Simulation summary

We ran PBE0 on α-BiFeO3 (at 20 gigapascals) and found that its theoretical bandgap is 3.67 eV.
When Li2SbNbO6 [R-3, No. 148] (+0.75% strain applied along the [0001] axis) is calculated with GGA-PBE (remark: without LO-TO splitting), the highest optical phonon frequency at Γ is 775 cm^-1.
When a 2D sheet of InTe is calculated with DFT-LDA (remark: without LO-TO splitting), the highest optical phonon frequency at Γ is 212 cm^-1.
When SnCSi2O8 [C2] (-1.5% biaxial strain in the (010) plane) is calculated with HSE06@PBE, the theoretical bandgap is 4.77 eV.
When ZrSiTe [P4/nmm, No. 129] is calculated with PBE+D3(BJ), the a is 3.692 angstrom, the unit cell dimension c is 9.046 angstrom, the density is 6.652 g/cc, the mean nearest-neighbour distance is 2.765 angstrom, the minimum distance from Si to its nearest neighbors is 2.610 angstrom and the maximum first-shell bond length around silicon is 2.797 angstrom. When it is measured, a = 3.69, c = 9.496 Å (tetragonal, single crystal) and the density is 6.309 g/cm³ (tetragonal, X-ray density from lattice parameters).
We ran DFT-LDA on bridgmanite (MgSiO3) (remark: doubtful) and found that its energy relative to the Pbcn phase is 101.9 meV atom⁻¹.
When FeCoNi2B4 [Cm, No. 8] is calculated with GGA-PBE, the mean density of states in a window of roughly ±0.4 eV centred on E_F is 0.445 states/eV per atom, the degree of spin polarisation around E_F is -4.27 %, the largest atomic spin magnetic moment is 1.158 μB and the energy measured from that of the Pmm2 ordering with an unlike-pair fraction of 60% is -2.650 meV atom⁻¹.
When In6PAs5 [P3m1, No. 156] (under biaxial strain of -2.4% in the (0001) plane) is calculated with HSE, the theoretical lowest direct band-gap energy E_dir is 0.565 eV.
We ran revPBE+D3 on S [P3221, No. 154] (at 1.5 gigapascals) and found that its theoretical lowest direct band-gap energy E_dir is 1.718 eV.
When Rb2K2Co3O6 [C2/m, No. 12] is calculated with PBE+U, the formation energy from the elements is -1.50 eV atom⁻¹.
When InGa3O6 [Cm, No. 8] (under biaxial strain of +2% in the (010) plane) is calculated with GGA-PBEsol, the m_h* (harmonic average over directions) is 3.663 m_0, the E_strained − E_unstrained is 7.871 meV atom⁻¹ and the average of the two in-plane principal stresses (tension taken as positive) is 5.688 GPa.
We ran GFN1-xTB (tight binding) on In4P3Sb [Amm2, No. 38] and found that its V/N is 28.2 Å³ per atom.